r²SCAN+rVV10 run on clean AlN(10-10), reaction Ga(C2H5)3(g) → Ga(C2H5)2* + C2H5* (dissociative adsorption; Ga(C2H5)2 goes to the N atom and C2H5 to the Al atom) at two bonded surface atoms (bare Al and bare N), 1.23 nm² cell finished: ZPE(adsorbed state before reaction) − ZPE(separated reactants) = 0.04 eV, change in zero-point energy from the separated reactants to the product = 0.00 eV
r²SCAN+rVV10 run on otherwise H-covered Si(110), reaction GeH4(g) → GeH3* + H* (dissociative adsorption) at two top atoms that surface each other across a trough (bare Si and bare Si), 1.25 nm² cell finished: ZPE(adsorbed state before reaction) − ZPE(separated reactants) = 0.02 eV, change in zero-point energy from the separated reactants to the product = 0.05 eV
r²SCAN+rVV10 run on 6-coordinate surface site on α-AlF3(01-12), ligand transfer F* + BCl3 → Cl* + BFCl2, which hands Cl to a top Al atom (originally bonded to 6 F; already with 1 Cl in place of as many F), 1.92 nm² cell finished: ZPE correction to E_ads before reaction = 0.05 eV
r²SCAN+rVV10 run on hydroxylated (-111) surface of monoclinic HfO2, bearing 2.3 terminal and 2.3 bridging OH groups per square nanometre, reaction O-H* + Hf(NEt2)4 → O-Hf(NEt2)3* + HNEt2 (first ligand exchange), 1.31 nm² cell finished: ZPE(adsorbed state before reaction) − ZPE(separated reactants) = -0.01 eV, ZPE contribution to the overall reaction energy, with reactants and products both at infinite separation = 0.04 eV
r²SCAN+rVV10 run on F-terminated m-ZrO2(-111) (18.0 F nm⁻²), ligand transfer F* + Sn(acac)2 → acac* + SnF(acac), which hands acac to a top Zr atom (originally bonded to 5 F and 3 O), 1.33 nm² cell (remark: the starting site has a lower form; the surface is metastable, as it has a lower form) finished: ZPE correction to E_ads before reaction = 0 eV, ZPE(separated products) − ZPE(separated reactants) = 0.00 eV
r²SCAN+rVV10 run on hydroxylated wurtzite ZnO(0001), with 5.6 bridging OH per nm², reaction O-H* + GaCl3 → O-GaCl2* + HCl (first ligand exchange), 1.08 nm² cell (remark: the polar slab has an unscreened field) finished: ZPE(adsorbed state before reaction) − ZPE(separated reactants) = 0.07 eV, ZPE contribution to the overall reaction energy, with reactants and products both at infinite separation = -0.08 eV
r²SCAN+rVV10 run on amorphous InGaZnO4 with 6.9 OH/nm², reaction O-H* + In(acac)3 → O-In(acac)2* + Hacac (first ligand exchange), 1.16 nm² cell (remark: one patch of a glass that a learned potential made) finished: ZPE(adsorbed state before reaction) − ZPE(separated reactants) = 0.00 eV, ZPE contribution to the overall reaction energy, with reactants and products both at infinite separation = 0.01 eV
r²SCAN+rVV10 run on bilayer-stepped 4H-SiC(000-1), otherwise H-saturated, reaction NH3(g) → NH2* + H* (dissociative adsorption; NH2 goes to the Si atom and H to the C atom) at an atom of a step's edge and the lower terrace's nearest (bare Si and bare C), 2.62 nm² cell finished: ZPE(adsorbed state before reaction) − ZPE(separated reactants) = 0.02 eV, change in zero-point energy from the separated reactants to the product = 0.10 eV
r²SCAN+rVV10 run on hydroxylated TiO2 (anatase) (001), 4.7 terminal OH/nm^2, reaction OH* + CF3COOH → O2CCF3* + H2O (surface group's replacement), 1.28 nm² cell finished: ZPE(adsorbed state before reaction) − ZPE(separated reactants) = 0.02 eV, ZPE contribution to the overall reaction energy, with reactants and products both at infinite separation = -0.06 eV
r²SCAN+rVV10 run on Ir(111) surface, no adsorbates or surface termination groups, reaction BH3 → BH2* + H* (dissociative adsorption), 1.02 nm² cell finished: ZPE(adsorbed state before reaction) − ZPE(separated reactants) = 0.00 eV
r²SCAN+rVV10 run on OH-terminated α-quartz SiO2(0001) (9.7 geminal silanols/nm²), etch step (*O)2Si(OH)2 + HCl(g) → (*O)2SiCl(OH) + H2O(g) (HCl replacing OH), 1.44 nm² cell finished: ZPE correction to E_ads before reaction = 0.05 eV, ZPE(separated products) − ZPE(separated reactants) = 0.03 eV
r²SCAN+rVV10 run on bare IrO2(110), etch step NF3(g) → F (on 1 Ir) + NF2 (on 1 Ir) (NF3 breaking its N-F bond), 1.20 nm² cell finished: ZPE correction to E_ads before reaction = 0.06 eV
r²SCAN+rVV10 run on Cu(111) surface, no adsorbates or surface termination groups, reaction ZnEt2 → ZnEt* + Et* (dissociative adsorption), 0.88 nm² cell finished: ZPE(adsorbed state before reaction) − ZPE(separated reactants) = -0.04 eV, change in zero-point energy from the separated reactants to the product = -0.03 eV
r²SCAN+rVV10 run on a-Si3N4 surface at coverages of 4.3 nm⁻² for NH2 and 4.3 nm⁻² for NH, etch step (*N)2(*NH)Si(NH2) + HF(g) → (*N)2(*NH)SiF + NH3(g) (HF replacing NH2), at the Si that starts bonded to N at 1.71, N at 1.71, N at 1.81 and N at 1.85 Å, whose 1.71 Å bond breaks, 1.16 nm² cell (remark: one patch of a glass that a learned potential made; one site of one small amorphous model; the surface is metastable, as it has a lower form) finished: ΔE_ZPE of adsorption into the pre-reaction state = 0.1 eV
r²SCAN+rVV10 run on amorphous Ta2O5 with 4.7 OH/nm², reaction O-HfCl3* + H2O → O-HfCl2(OH)* + HCl (co-reactant's ligand exchange; following O-H* + HfCl4 → O-HfCl3* + HCl; the grafted Hf is bonded to two O and one OH of the surface), 1.27 nm² cell (remark: one patch of a glass that a learned potential made) finished: ZPE(adsorbed state before reaction) − ZPE(separated reactants) = 0.11 eV
r²SCAN+rVV10 run on Si0.5Ge0.5(100) 2×1 with a single F bonded to each dimer atom, etch step (*Si)GeF3 + F2(g) → *SiF + GeF4(g) (F2 breaking the last Ge-Si back bond; once the site has reacted with 2 F2), at a site where one Ge atom starts bonded to F at 1.70, F at 1.74, F at 1.75, Si at 2.38 Å, 1.22 nm² cell (remark: one random arrangement of the alloy) finished: ZPE correction to E_ads before reaction = 0.02 eV, ZPE(separated products) − ZPE(separated reactants) = 0.05 eV